Computed values

With PET-OMAD-S (machine-learned potential), we obtain for Sr3Ga4 (space group Immm) (remark: without LO-TO splitting) a highest phonon wavenumber at q = 0 (without LO–TO splitting) of 197 cm^-1.

Calculations on cadmium diarsenide (space group I4122) with r2SCAN yield a calculated bandgap of 0.61 eV. In experiments on it, the band gap is 1.0 eV (tetragonal).

With r2SCAN+rVV10, we obtain for Pt3S2Se4 (space group P3m1) a minimum optical phonon frequency ω_min at the Γ point (imaginary modes negative) of 25.97 cm^-1.

With LDA, we obtain for W2Mo (space group Cmmm) a density of states within about 0.2 eV of the Fermi energy of 0.510 states/eV per atom.